{"compound": "SnPbSi", "space_group": "Cm", "method": "DFT-PBE", "formation energy [eV/atom]": 0.27}
{"compound": "Pb2ZrNbO6", "space_group": "Fm-3m, #225", "method": "DFT-PBE", "remark": "doubtful: it includes the strain energy of another functional's geometry", "formation energy [eV/atom]": -2.16}
{"compound": "Si3Se2O4", "space_group": "C2, #5", "method": "DFT-PBE", "formation energy [eV/atom]": -1.85}
{"compound": "MnFeTi2O6", "space_group": "R3", "method": "WC", "remark": "doubtful: it includes the strain energy of another functional's geometry", "formation energy [eV/atom]": -2.30}
{"compound": "ordered In0.25Ga0.5Al0.25Sb", "space_group": "Cm, #8", "method": "DFT-PBE", "formation energy [eV/atom]": -0.15}
{"compound": "K5AgTe3", "space_group": "P-62m, #189", "method": "SevenNet-l3i5 (machine-learned potential)", "formation energy [eV/atom]": -0.84}
{"compound": "In5P2As3", "space_group": "Imm2", "method": "DFT-PBEsol", "formation energy [eV/atom]": -0.20}
{"compound": "c-BN", "observed": "formation enthalpy = -266.1 kJ/mol (cubic (c-BN), 298 K)", "method": "MACE-MPA-0 (machine-learned potential)", "formation energy [eV/atom]": -1.27}
{"compound": "La2YAlO6", "space_group": "P-6m2", "method": "MACE-MPA-0 (machine-learned potential)", "formation energy [eV/atom]": -3.44}
{"compound": "ScCu3In2O6", "space_group": "C2/m", "method": "DFT-PBEsol", "formation energy [eV/atom]": -1.59}
{"compound": "Sr2Mg3As2O2", "space_group": "I4/mmm, #139", "method": "DFT-PBE", "remark": "doubtful: it includes the strain energy of another functional's geometry", "formation energy [eV/atom]": -1.66}
{"compound": "Co9Cu", "space_group": "Amm2, #38", "method": "DFT-PBEsol", "remark": "doubtful: it includes the strain energy of another functional's geometry", "formation energy [eV/atom]": 0.05}
{"compound": "AuAg9InGe", "space_group": "Pm", "method": "DFT-r2SCAN", "remark": "doubtful: it includes the strain energy of another functional's geometry", "formation energy [eV/atom]": 0.02}
{"compound": "Ca3VSe4", "space_group": "Pm-3m, #221", "method": "DFT-r2SCAN", "formation energy [eV/atom]": -1.91}
{"compound": "CoCu", "space_group": "P-6m2, #187", "method": "PET-OMat-S (machine-learned potential)", "formation energy [eV/atom]": 0.15}
{"compound": "CrTi3HfN5", "space_group": "I4mm, #107", "method": "DFT-PBEsol", "formation energy [eV/atom]": -1.61}
{"compound": "Ge2SbGaSe5", "space_group": "P3m1, #156", "method": "vdW-DF-C09", "formation energy [eV/atom]": -0.35}
{"compound": "Sn2HfRuO6", "space_group": "I4/m, #87", "method": "DFT-PBEsol", "formation energy [eV/atom]": -1.78}
{"compound": "Pt3ZnO6", "space_group": "Cmmm, #65", "method": "MACE-MPA-0 (machine-learned potential)", "formation energy [eV/atom]": -0.84}
{"compound": "TiPtSe4", "space_group": "C2/m, #12", "method": "DFT (LDA)", "formation energy [eV/atom]": -0.70}
{"compound": "Hf2CH", "space_group": "R-3m, #166", "method": "rVV10", "formation energy [eV/atom]": -0.63}
{"compound": "SnSi2", "space_group": "I4/mmm, #139", "method": "DFT-r2SCAN", "formation energy [eV/atom]": 0.56}
{"compound": "Ga2AlN3", "space_group": "Cm, #8", "method": "DFT-PBEsol", "formation energy [eV/atom]": -0.91}
{"compound": "InAlO3", "space_group": "Pm-3m, #221", "method": "DFT-PBE", "formation energy [eV/atom]": -1.80}